Calculated properties

Calculations on bis(ethylcyclopentadienyl)ruthenium adsorbed on a full inhibitor layer of benzotriazole (bound by benzotriazole + OH* → C6H4N3* + H2O; 2.1 per nm²) on OH-terminated amorphous SiO2 (4.1 OH nm⁻²) (1.45 nm² supercell) with optB88-vdW//r2SCAN+rVV10 (remark: not checked against measurements; one patch of a glass that a learned potential made; the slab has a lower form) yield a molecular E_ads, negative for exothermic adsorption of -1.34 eV.